Simulation summary

[AMSET without the carriers' screening of phonons (r²SCAN's bands fitted to HSE06's, with spin-orbit coupling)] HgIn2Te4 (space group R3), temperature: 600, bands: hse06, carriers: holes, doping: 19: p-type Seebeck coefficient S (10¹⁹ cm⁻³, 600 K, AMSET) = 401 μV K⁻¹, AMSET-calculated p-type power factor maximized over carrier concentration at 600 K = 6.3 μW/(cm K²), peak thermoelectric power factor (PF) for holes along the most favorable axis calculated with AMSET at 600 K = 8.8 μW/(cm K²), AMSET p-type PF_best/PF_worst at 600 K and the optimal doping for the best axis = 1.7, peak p-type ZT at 600 K with an assumed lattice thermal conductivity = 0.32
[AMSET without the carriers' screening of phonons (r²SCAN's bands fitted to HSE06's, with spin-orbit coupling)] Hg2AsP3 (space group P21), temperature: 600, bands: hse06, carriers: holes, doping: 19: p-type Seebeck coefficient S (10¹⁹ cm⁻³, 600 K, AMSET) = 415 μV K⁻¹, AMSET-calculated p-type power factor maximized over carrier concentration at 600 K = 23.6 μW/(cm K²), peak thermoelectric power factor (PF) for holes along the most favorable axis calculated with AMSET at 600 K = 29.6 μW/(cm K²), AMSET p-type PF_best/PF_worst at 600 K and the optimal doping for the best axis = 1.7, peak p-type ZT at 600 K with an assumed lattice thermal conductivity = 0.88
[AMSET without the carriers' screening of phonons (r²SCAN's bands fitted to HSE06's, with spin-orbit coupling)] Fe2ZnGa4Ge (space group Pnnm), temperature: 600, bands: hse06, carriers: holes, doping: 19: p-type Seebeck coefficient S (10¹⁹ cm⁻³, 600 K, AMSET) = 436 μV K⁻¹, AMSET-calculated p-type power factor maximized over carrier concentration at 600 K = 40.3 μW/(cm K²), peak thermoelectric power factor (PF) for holes along the most favorable axis calculated with AMSET at 600 K = 68.4 μW/(cm K²), AMSET p-type PF_best/PF_worst at 600 K and the optimal doping for the best axis = 25.2, peak p-type ZT at 600 K with an assumed lattice thermal conductivity = 1.40
[AMSET without the carriers' screening of phonons (r²SCAN's bands fitted to HSE06's, with spin-orbit coupling)] orthorhombic AgCu2PSe4 (space group Pmn21), temperature: 600, bands: hse06, carriers: holes, doping: 19: p-type Seebeck coefficient S (10¹⁹ cm⁻³, 600 K, AMSET) = 415 μV K⁻¹, AMSET-calculated p-type power factor maximized over carrier concentration at 600 K = 16.7 μW/(cm K²), peak thermoelectric power factor (PF) for holes along the most favorable axis calculated with AMSET at 600 K = 21.4 μW/(cm K²), AMSET p-type PF_best/PF_worst at 600 K and the optimal doping for the best axis = 1.7, peak p-type ZT at 600 K with an assumed lattice thermal conductivity = 0.73
[AMSET without the carriers' screening of phonons (r²SCAN's bands fitted to HSE06's, with spin-orbit coupling)] orthorhombic BiNb3SbTe5 (space group Fmm2), temperature: 600, bands: hse06, carriers: holes, doping: 19: p-type Seebeck coefficient S (10¹⁹ cm⁻³, 600 K, AMSET) = 448 μV K⁻¹
[AMSET without the carriers' screening of phonons (r²SCAN's bands fitted to HSE06's, with spin-orbit coupling)] orthorhombic BaSn5S6 (space group Pmn21), temperature: 600, bands: hse06, carriers: holes, doping: 19: p-type Seebeck coefficient S (10¹⁹ cm⁻³, 600 K, AMSET) = 477 μV K⁻¹, AMSET-calculated p-type power factor maximized over carrier concentration at 600 K = 3.7 μW/(cm K²), peak thermoelectric power factor (PF) for holes along the most favorable axis calculated with AMSET at 600 K = 5.9 μW/(cm K²), AMSET p-type PF_best/PF_worst at 600 K and the optimal doping for the best axis = 3.0, peak p-type ZT at 600 K with an assumed lattice thermal conductivity = 0.21
[AMSET without the carriers' screening of phonons (r²SCAN's bands fitted to HSE06's, with spin-orbit coupling)] orthorhombic In4Se3 (space group Pnnm), temperature: 600, bands: hse06, carriers: holes, doping: 19: p-type Seebeck coefficient S (10¹⁹ cm⁻³, 600 K, AMSET) = 249 μV K⁻¹, AMSET-calculated p-type power factor maximized over carrier concentration at 600 K = 2.6 μW/(cm K²), peak thermoelectric power factor (PF) for holes along the most favorable axis calculated with AMSET at 600 K = 4.3 μW/(cm K²), AMSET p-type PF_best/PF_worst at 600 K and the optimal doping for the best axis = 2.6, peak p-type ZT at 600 K with an assumed lattice thermal conductivity = 0.15
[AMSET without the carriers' screening of phonons (r²SCAN's bands fitted to HSE06's, with spin-orbit coupling)] BaCuScTe3 (space group Cmcm), temperature: 600, bands: hse06, carriers: holes, doping: 19: p-type Seebeck coefficient S (10¹⁹ cm⁻³, 600 K, AMSET) = 267 μV K⁻¹, AMSET-calculated p-type power factor maximized over carrier concentration at 600 K = 6.1 μW/(cm K²), peak thermoelectric power factor (PF) for holes along the most favorable axis calculated with AMSET at 600 K = 7.8 μW/(cm K²), AMSET p-type PF_best/PF_worst at 600 K and the optimal doping for the best axis = 2.2, peak p-type ZT at 600 K with an assumed lattice thermal conductivity = 0.22